Simulation summary

* LaZnGa (P6₃mc): r2SCAN meta-GGA ρ 6.55 g/cc, E_compound − E_competing phases -17 meV per atom, energy of cohesion 3.37 eV/atom, density of states at the Fermi level 0.09 per eV per atom
* antiperovskite Sc₃PbB: DFT (PBE) ΔHf -0.53 eV/atom